formula	space group	case	functional	remark	result
AlLu	Pm-3m, cubic	-	r2SCAN-L	-	DOS near EF (about ±0.4 eV) 0.434 states/eV per atom
W3S8O	Cmmm, orthorhombic	pressure: 2 GPa	HSE	-	DOS near EF (about ±0.4 eV) 0.348 states/eV per atom
CuAuSrSi2	F222, orthorhombic	-	HSE12s	-	DOS near EF (about ±0.4 eV) 0.268 states/eV per atom
AuZn2Pt	P4/mmm, tetragonal	-	r²SCAN	-	DOS near EF (about ±0.4 eV) 0.276 states/eV per atom; maximum zone-centre vibrational frequency of the computational cell 193.7 1/cm; enthalpy of mixing ΔH_mix from the P4/mmm end members PtAu3 and PtZn3 -237.1 meV/atom
AgMn2Nb3	P4/mmm, tetragonal	-	BLYP	-	DOS near EF (about ±0.4 eV) 0.791 states/eV per atom
La2Zr2BiPb	Imma	-	rev-vdW-DF2	-	DOS near EF (about ±0.4 eV) 1.112 states/eV per atom
CuGeSb	P2_13, cubic	-	optB88-vdW	doubtful	DOS near EF (about ±0.4 eV) 0.445 states/eV per atom
ZnCaF5	C2/c, monoclinic	cell parameters taken from SrZnF5	GGA-PBEsol	-	DOS near EF (about ±0.4 eV) 1.145 states/eV per atom